{"formula": "K2SiGeH6", "sg": "Pm, No. 6", "xc": "SCAN+rVV10", "ΔEf [eV atom⁻¹]": -0.19}
{"formula": "CaAg2Se2", "sg": "P-3m1", "xc": "DFT-LDA", "ΔEf [eV atom⁻¹]": -0.84}
{"formula": "Sc4RuAg3", "sg": "P4/mmm, No. 123", "xc": "r2SCAN meta-GGA", "ΔEf [eV atom⁻¹]": -0.41}
{"formula": "SrAu2Sn2", "sg": "I4/mmm, No. 139", "xc": "optPBE-vdW", "ΔEf [eV atom⁻¹]": -0.53}
{"formula": "SrTeO4", "sg": "R-3m", "xc": "r2SCAN meta-GGA", "ΔEf [eV atom⁻¹]": -1.63}
{"formula": "CaCuSi3", "sg": "I4mm", "xc": "GGA-PBEsol", "ΔEf [eV atom⁻¹]": -0.34}
{"formula": "Rb2AgInI4", "sg": "P2/m, No. 10", "xc": "PET-MAD-S 1.6 (machine-learned potential)", "ΔEf [eV atom⁻¹]": -1.12}
{"formula": "AlB2-type TiB2", "sg": "P6/mmm, No. 191", "xc": "DFT-LDA", "ΔEf [eV atom⁻¹]": -1.18, "experimental value": "formation enthalpy -323.84 kJ/mol (AlB2 type, 298 K)"}
{"formula": "Ag2TlGaO4", "sg": "P-3m1, No. 164", "xc": "WC", "remark": "doubtful: it includes the strain energy of another functional's geometry", "ΔEf [eV atom⁻¹]": -0.81}
{"formula": "Ge2SSe3", "sg": "P-1, No. 2", "xc": "rVV10", "ΔEf [eV atom⁻¹]": -0.12}
{"formula": "Pb2Sn2Se2STe", "sg": "Pmmm", "xc": "optB86b-vdW", "ΔEf [eV atom⁻¹]": -0.50}
{"formula": "Cd3S2Te", "sg": "R3m, No. 160", "xc": "PET-OMAD-S (machine-learned potential)", "ΔEf [eV atom⁻¹]": -0.51}
{"formula": "PbSn4SeTe4", "sg": "I4mm, No. 107", "xc": "GGA-PBEsol", "ΔEf [eV atom⁻¹]": -0.32}
{"formula": "SrPbSO6", "sg": "P312, No. 149", "xc": "RPA@r2SCAN", "ΔEf [eV atom⁻¹]": -1.42}
{"formula": "TaPdCu", "sg": "P-6m2", "xc": "MACE-MPA-0 (machine-learned potential)", "ΔEf [eV atom⁻¹]": -0.18}
{"formula": "HfTi3Pd2", "sg": "P4mm, No. 99", "xc": "r2SCAN meta-GGA", "ΔEf [eV atom⁻¹]": -0.47}
{"formula": "MnPt2Ga", "sg": "Fm-3m, No. 225", "xc": "PET-OMat-S (machine-learned potential)", "ΔEf [eV atom⁻¹]": -0.49}
{"formula": "Ga4NP2As", "sg": "Pm, No. 6", "xc": "GGA-PBEsol", "ΔEf [eV atom⁻¹]": -0.28}
{"formula": "Na2YScTe4", "sg": "P2/m, No. 10", "xc": "PBEsol+D3(BJ)-ATM", "ΔEf [eV atom⁻¹]": -1.25}
{"formula": "TiRh7", "sg": "Fm-3m, No. 225", "xc": "DFT-LDA", "ΔEf [eV atom⁻¹]": -0.35}
{"formula": "Li2ScRhO4", "sg": "P2/m, No. 10", "xc": "r2SCAN meta-GGA", "ΔEf [eV atom⁻¹]": -2.37}
{"formula": "Mo4C3", "sg": "Cmmm", "xc": "PET-MAD-S 1.6 (machine-learned potential)", "ΔEf [eV atom⁻¹]": -0.04}
{"formula": "In3AlAs2Bi2", "sg": "P3m1, No. 156", "xc": "r2SCAN meta-GGA", "ΔEf [eV atom⁻¹]": -0.18}
{"formula": "Ca2BiSbO6", "sg": "R3, No. 146", "xc": "GGA-PBEsol", "ΔEf [eV atom⁻¹]": -2.12}